Calculated properties

## monoclinic lanthanum indium oxide (La3InO3) (space group C2/m), neutral indium vacancy, 28-atom supercell
r2SCAN+D3(BJ)-ATM results
remark: doubtful
density of states within about 0.4 eV of the Fermi level: 0.255 states/eV per atom

## TaW2CN2 (space group P3m1), neutral N vacancy (next to 3 Ta and 3 W), 24-atom cell
DFT-PBEsol results
density of states within about 0.4 eV of the Fermi level: 0.305 states/eV per atom

## tetragonal Zr2PdZn2 intermetallic (space group P4/mbm), neutral antisite zinc on the palladium sublattice, 30-atom supercell
GAM results
density of states within about 0.4 eV of the Fermi level: 0.810 states/eV per atom

## AlB2-type CrB2, tin at the chromium position, on 1 of 8 sublattice sites
PBEsol+SOC results
density of states within about 0.4 eV of the Fermi level: 0.576 states/eV per atom
net spin moment of the cell: 11.39 μB
largest spin moment on one atom: 1.856 μB
largest orbital moment on one atom, in size: 0.023 μB

## SrCuO2 (space group Cmcm), Rb substituting for Sr, 1 in 8
r2SCAN+D3(BJ)-ATM results
density of states within about 0.4 eV of the Fermi level: 0.163 states/eV per atom

## monoclinic hafnium tantalum niobium carbide (Hf3Ta4NbC8) (space group P2/m)
BEEF-vdW results
density of states within about 0.4 eV of the Fermi level: 0.280 states/eV per atom

## orthorhombic Sc6Ru5Co intermetallic (space group Immm)
DFT-PBEsol results
density of states within about 0.4 eV of the Fermi level: 0.894 states/eV per atom

## orthorhombic WMoSiGe3 (space group Amm2)
WC results
density of states within about 0.4 eV of the Fermi level: 0.225 states/eV per atom